La3Cd5Zn [P-62m] was studied in DFT (r2SCAN), where its formation energy from the elements equals -0.40 eV atom⁻¹.
Measurements on Ga5 Mg2 (I4/mmm) find a formation enthalpy of -69.3 kJ/mol, or -0.1026 eV/atom (referred to solid Mg and solid Ga). Ga5 Mg2 [I4/mmm] was studied in DFT (r2SCAN), where its formation energy from the elements equals -0.14 eV atom⁻¹.
B1 Be2 C1 [R3m] was studied in DFT (r2SCAN), where its formation energy from the elements equals 0.35 eV atom⁻¹.
Within DFT (r2SCAN), Ag2 Au2 Ba1 Sb2 [R-3m] is found to have a formation energy from the elements of -0.34 eV atom⁻¹.
F2 H3 N1 Sn1 [Cm] was studied in HSE06+D3, where its formation energy from the elements equals -1.23 eV atom⁻¹.
Within DFT-PBEsol, B1 Pd6 Tl2 [Fm-3m] is found to have a formation energy from the elements of -0.32 eV atom⁻¹.
Ba1 Mo6 S8 [R-3] was studied in DFT (r2SCAN), where its formation energy from the elements equals -1.06 eV atom⁻¹.
Al1 Au1 Se2 [P4_2/m] was studied in DFT (r2SCAN), where its formation energy from the elements equals -0.64 eV atom⁻¹.
In6 Se4 Te5 [P31m] was studied in DFT-PBE, where its formation energy from the elements equals -0.39 eV atom⁻¹.
Bi2 In2 Se3 [R-3m] was studied in r2SCAN+rVV10, where its formation energy from the elements equals -0.46 eV atom⁻¹.
Ge1 O4 W1 [C2/m] was studied in r2SCAN+U, where its formation energy from the elements equals -1.95 eV atom⁻¹.
As measured, VBr2 (P-3m1) has a formation enthalpy of -1.2 eV/atom (CdI2 type, 298 K). Within r2SCAN+U+rVV10, vanadium dibromide (VBr2) [P-3m1] is found to have a formation energy from the elements of -1.21 eV atom⁻¹.